Simulation summary

formula, space group, system, expt., functional, remark, work function [eV]
hcp Sr, P63/mmc, "(10-10) surface, 10.9 Å film", "Sr (Fm-3m): work function 2.74 eV (mean of literature values, surface cleanliness less certain)", PBE, -, 2.51
Fe4Co, C2/m, "(100) surface, 10.4 Å film", -, PBE, doubtful, 4.55
AuIn2, "P4/nmm, no. 129", "(100) face, 3.5 Å thick film", -, r²SCAN+rVV10, -, 4.10
MgAu2PbSn2, "R3m, no. 160", "(11-20) face, 4.6 Å thick film", -, r²SCAN, -, 4.02
fluorite-type LaH2, Fm-3m, "(110) surface, 4.0 Å film", -, LDA, -, 2.41
La2BiO2, I4/mmm, "(101) surface, 11.6 Å film", -, PBEsol, -, 1.73
W2MoSi6, "C222, no. 21", "(001) face, 13.1 Å thick film", -, LDA, -, 4.48
MgCdZn2O4, Amm2, "(010) surface, 12.0 Å film", -, LDA, -, 5.74
RuCoAl, I4mm, "(100) surface, 7.1 Å film", -, PBE, -, 4.22
Ti4CN3, "P4/mmm, no. 123", "(110) face, 6.4 Å thick film", -, PBE, -, 3.13
NiSi, -, "(100) film, about 10 Å thick, with Al for the outermost Si", -, revPBE, -, 4.05
PdNiGe2, "Pmn21, no. 31", "(100) face, 7.0 Å thick film", -, r²SCAN, -, 4.55